r²SCAN+rVV10 predicts that scrutinyite-type SnO₂ has a crystallographic density Dx of 7.08 g/cm3 and a cohesion energy of 4.99 eV atom⁻¹. In experiments on SnO2 (cassiterite, P42/mnm), the density is 6.95 g/cm³ (single crystal). In experiments on SnO2 (rutile, P42/mnm), the cohesive energy is 330 kcal/mol.

r2SCAN predicts that tetragonal InReO₅ (I4̄) has a crystallographic density Dx of 5.75 g/cm3 and a cohesion energy of 5.12 eV atom⁻¹.

r²SCAN+rVV10 predicts that monoclinic Rb₄MgO₃ (P2₁/c) has a crystallographic density Dx of 4.12 g/cm3 and a cohesion energy of 3.25 eV atom⁻¹.

r²SCAN+rVV10 gives cubic LiHoTe₂ (Fd3̄m) a crystallographic density Dx of 6.33 g/cm3 and an E_hull (compound itself excluded from the hull) of -37 meV per atom.